Simulation summary

compound; space group; system; functional; remark; result
rock salt Al0.67Sc0.33N with P on 8.33% of the anion sites; -; stress-free, one quasi-random Al32Sc16P4N44 cell; r2SCAN+rVV10; -; "ECN(Al) 5.0; d_mean(Al), bond length 2.045 angstrom; ECN(Sc) 5.6; d_mean(Sc), bond length 2.203 angstrom; ECN(P) 5.7; d_mean(P), bond length 2.397 angstrom"
α-cristobalite SiO2(101) with 4.9 single silanols per nm²; -; "C atom (in C4H11O2Si; bonded to 3 H and C) of the adsorbed product of the step O-Si(nPr)(OMe)2* + H2O → O-Si(nPr)(OH)(OMe)* + MeOH (earlier: Si(nPr)(OMe)3 binds at O-H and loses OMe as MeOH), coverage 0.61 per nm²"; r2SCAN+rVV10; the product may have lower forms; "d_C-H 1.09 angstrom; d(C–C) 1.52 angstrom; vertical position with respect to the top non-H surface atom prior to adsorption 1.4 angstrom"
pristine Mo(110); -; reaction CF3C2H4SH → C3H4F3S* + H* (by C-H scission), 1.12 nm² cell; optB88-vdW//r2SCAN+rVV10; not checked against measurements; adsorbed-product state energy with respect to the isolated reactants (with annealing of the surface) -1.96 eV
polar orthorhombic (Pca21) HfO2 with Mg on 6.25% of the cation sites and compensating vacancies on 3.12% of the O sites; -; (111) film at +2% biaxial strain, one quasi-random Hf30Mg2O62 cell; r2SCAN+rVV10; -; "crystal volume per cation-sublattice site 33.70 Å3; avg. polar displacement of anions vs. ideal fluorite lattice sites 0.227 angstrom; half the trace of the in-plane stress tensor (tensile positive) 6.0 GPa"
gaseous CH2Cl; -; name: chloromethyl radical; B2GP-PLYP-D3(BJ)//ωB97X-D3(BJ); -; "IP_ad 8.72 eV; adiabatic electron affinity 0.56 eV"
amorphous Al₂O₃ with 7.2 OH/nm²; -; "reaction O-[C5H15N2Si]* + MoO2Cl2 → O-MoO2Cl* + [C5H15N2Si]Cl at a full inhibitor layer of tris(dimethylamino)(methyl)silane (bound by SiMe(NMe2)3 + H* → SiC5H15N2* + C2H7N; 1.8 per nm²), less one molecule per cell,, 1.11 nm² cell"; r2SCAN+rVV10; "an unconfirmed saddle; one patch of a glass that a learned potential made; the slab has a lower form"; "reacting Si-Cl distance at the transition state 2.14 angstrom; reacting Mo-O distance at the transition state 1.89 angstrom; reacting Si-O distance at the transition state 2.15 angstrom; reacting Mo-Cl distance at the transition state 3.26 angstrom"
freestanding (001)-oriented tetragonal HfO₂ (P42/nmc) thin film with a thickness of 2 cation layers; -; indexed on a 3.6 × 3.6 × 5.2 Å cell, bare, held to its symmetry; LDA on r2SCAN+rVV10 geometries; not checked against measurements; energy of the parent bulk crystal relative to the bulk monoclinic (P21/c) phase 114.6 meV per cation
Zn2SnO4; P4122; Pb on Zn's site, on the 4c site with 4 O neighbours at a mean 1.99 Å; hybrid DFT (HSE06); -; "E_ZPL (electron capture, initial charge +2) 1.74 eV; d_FC (electron capture, initial charge state +2) 0.91 eV; average vibrational quantum for electron capture by a centre of charge +2 71 meV; lower bound on the Huang–Rhys factor S for electron capture in charge state +2 12.9; classical electron capture barrier ΔE_b (initial charge +2) 0.19 eV; emission peak energy for radiative electron capture in charge state +2 0.82 eV"
gas-phase dissociation Ge(OH)(OiPr)⁺ → Ge(OH)⁺ + OiPr; -; -; ωB97M-V//ωB97X-D3(BJ); not checked against measurements; ΔE_diss(0 K) 1.65 eV
clean p(2×2)-reconstructed Si(100) surface with asymmetric dimers; -; band of the symmetric C-H stretch of CH3 bonded to Si (3 modes per cell) at the reacting site after the step SiMe3(NMe2) → SiMe3* + NMe2*, 1.2 nm² cell; rev-vdW-DF2; the product may have lower forms; ⟨d⟩ of the stretching bonds 1.104 angstrom
porous OSG low-k dielectric (SiCOH) with Si:CH3 = 3:2 (represented by Si₂₇C₁₈O₄₅H₅₄); -; reaction Si-O + HF → Si-F + H-O of one molecule with one Si-O bond, at one 1.62 Å bond picked as typical, with the attacked Si bonded to 3 O and 1 C, and the leaving O to 2 Si at an angle of 139° to the bond, in the product; r2SCAN+rVV10; the glass is a bond-switching model; "Bader charge on Si at the site of attack 3.15 e; net atomic charge of the leaving O from Bader analysis -1.46 e; partial charge (Bader) on the molecule's F -0.86 e; atoms-in-molecules (AIM) net charge of the transferred hydrogen 0.64 e"
α-AlF₃(112̄0) slab; -; reaction Al* + 3 F* + 3 Hhfac(g) → Al vacancy + Al(hfac)3(g) + 3 HF(g) at a top Al atom (originally bonded to 5 F), 1.39 nm² cell; r2SCAN+rVV10; this method missed its lab check on which materials etch; ΔE_rxn per atom removed (overall reaction) 2.73 eV